Simulation summary

Calculations on aqueous [Co(OH)3(H2O)2]⁻ (trigonal bipyramidal, quartet) with B3LYP-D4/C-PCM with 12 explicit outer waters yield a d_avg(Co–OH) of 1.981 Å, a d_avg(Co–OH₂) of 2.349 Å, an avg. no. of H-bonds donated to outer H₂O of 6 and an average number of solute–outer water hydrogen bonds with the solute as acceptor of 8.